Relaxed structures from a DFT study of a free-standing (100) film of 6 cation layers cut from monoclinic (P21/c) Hf0.5Zr0.5O2; Hf and Zr in alternate planes, with 1 × (O replaced by NH) on each face per 27 Å² cell

They can include metastable forms, forms that only their symmetry keeps from distorting, and reference structures, such as a clean host or a free molecule. Many lattices were held, and may come from another functional. Learned potentials proposed many of the starting structures, and made any amorphous part.

A film (2 H, 6 Hf, 2 N, 22 O and 6 Zr atoms), relaxed in r2SCAN+rVV10:
38
Lattice="5.2088 0 0 0 5.2685 0 0 0 30.4" pbc="T T F"
H 1.865 3.548 7.005
N 1.706 3.852 7.96
O 0.864 1.264 8.066
Zr 2.247 0.268 9.029
Hf 0.337 2.872 9.143
O 3.838 1.567 9.832
O 3.996 4.182 9.879
O 1.334 1.709 10.538
O 1.291 4.332 10.46
Zr 4.948 0.333 11.281
Hf 2.855 2.98 11.277
O 4.362 2.125 12.311
O 3.407 4.756 12.302
O 1.765 2.921 13.04
O 0.788 0.283 13.067
Hf 0.222 2.076 14.076
Zr 2.366 4.711 14.078
O 3.857 0.748 14.932
O 3.948 3.357 14.929
O 1.344 0.866 15.47
O 1.252 3.474 15.467
Hf 2.827 2.146 16.323
Zr 4.97 4.779 16.322
O 3.394 3.939 17.333
O 4.37 1.302 17.359
O 1.757 2.098 18.087
O 0.803 4.735 18.098
Hf 0.25 1.242 19.123
Zr 2.343 3.888 19.118
O 3.938 2.513 19.862
O 3.896 5.159 19.939
O 1.391 0.04 20.521
O 1.233 2.654 20.567
Hf 2.941 1.35 21.257
Zr 4.851 3.953 21.371
O 3.467 2.958 22.333
N 4.31 0.37 22.44
H 4.469 0.673 23.395

A film (2 H, 6 Hf, 2 N, 22 O and 6 Zr atoms), relaxed in r2SCAN+rVV10:
38
Lattice="5.2088 0 0 0 5.2685 0 0 0 30.2" pbc="T T F"
H 1.775 3.531 6.992
O 1.431 4.135 7.657
O 1.256 1.569 7.792
Zr 2.347 0.394 8.935
Hf 0.31 2.844 9.009
N 3.916 1.596 9.598
O 3.959 4.212 9.606
O 1.291 4.29 10.235
O 1.36 1.67 10.356
Zr 4.953 0.33 11.08
Hf 2.9 2.964 11.083
O 4.392 2.122 12.142
O 3.427 4.742 12.087
O 1.794 2.905 12.844
O 0.828 0.28 12.875
Hf 0.259 2.059 13.893
Zr 2.389 4.695 13.884
O 3.885 0.729 14.739
O 3.979 3.341 14.741
O 1.375 0.845 15.288
O 1.285 3.458 15.275
Hf 2.858 2.128 16.134
Zr 4.997 4.761 16.132
O 3.424 3.917 17.147
O 4.397 1.28 17.17
O 1.783 2.079 17.897
O 0.831 4.715 17.908
Hf 0.278 1.221 18.934
Zr 2.37 3.868 18.93
O 3.966 2.491 19.673
O 3.923 5.137 19.751
O 1.418 0.018 20.333
O 1.261 2.633 20.379
Hf 2.969 1.328 21.068
Zr 4.878 3.932 21.182
O 3.497 2.934 22.146
N 4.336 0.346 22.252
H 4.491 0.649 23.208

A film (2 H, 6 Hf, 2 N, 22 O and 6 Zr atoms), relaxed in r2SCAN+rVV10:
38
Lattice="5.2088 0 0 0 5.2685 0 0 0 30.1" pbc="T T F"
H 0.742 0.986 6.979
O 1.073 1.47 7.738
O 1.317 4.151 7.76
Zr 2.251 0.151 8.997
Hf 0.289 2.998 9.009
O 3.891 4.177 9.583
O 3.881 1.568 9.666
O 1.349 1.65 10.256
N 1.246 4.259 10.355
Zr 4.981 0.326 11.14
Hf 2.818 2.939 11.128
O 4.43 2.15 12.141
O 3.416 4.735 12.112
O 0.802 0.26 12.932
O 1.828 2.853 12.908
Hf 0.234 2.062 13.922
Zr 2.401 4.695 13.914
O 3.875 0.738 14.761
O 3.973 3.347 14.776
O 1.37 0.847 15.326
O 1.274 3.461 15.3
Hf 2.838 2.137 16.164
Zr 5.005 4.768 16.162
O 3.376 3.969 17.142
O 4.406 1.309 17.175
O 1.799 2.084 17.95
O 0.777 4.692 17.962
Hf 0.252 1.238 18.943
Zr 2.422 3.898 18.948
N 3.999 2.576 19.724
O 3.903 5.203 19.821
O 1.363 0.028 20.419
O 1.354 2.637 20.497
Hf 2.968 1.393 21.044
Zr 4.931 3.811 21.11
O 3.889 2.645 22.319
O 4.006 0.07 22.359
H 4.319 0.563 23.121

A film (2 H, 6 Hf, 2 N, 22 O and 6 Zr atoms), relaxed in r2SCAN+rVV10:
38
Lattice="5.2088 0 0 0 5.2685 0 0 0 30.2" pbc="T T F"
H 1.71 3.619 7.02
O 1.244 1.536 7.821
O 1.402 4.109 7.785
Zr 2.301 0.383 9.03
Hf 0.34 2.801 9.096
O 3.933 1.559 9.643
O 3.946 4.17 9.721
O 1.276 4.263 10.32
N 1.371 1.622 10.415
Zr 5.002 0.299 11.192
Hf 2.834 2.959 11.197
O 4.384 2.116 12.188
O 3.36 4.773 12.179
O 0.75 0.229 13
O 1.781 2.888 12.962
Hf 0.211 2.06 13.976
Zr 2.378 4.698 13.978
O 3.852 0.742 14.829
O 3.949 3.346 14.824
O 1.344 0.852 15.374
O 1.247 3.456 15.37
Hf 2.815 2.138 16.223
Zr 4.983 4.768 16.22
O 4.386 1.309 17.236
O 3.355 3.968 17.199
O 1.779 2.082 18.01
O 0.756 4.693 18.02
Hf 0.23 1.238 19.002
Zr 2.398 3.898 19.006
N 3.976 2.576 19.783
O 3.88 5.203 19.879
O 1.342 0.028 20.478
O 1.329 2.638 20.555
Hf 2.945 1.397 21.103
Zr 4.906 3.814 21.169
O 4.004 0.087 22.414
O 3.849 2.661 22.377
H 4.313 0.577 23.18
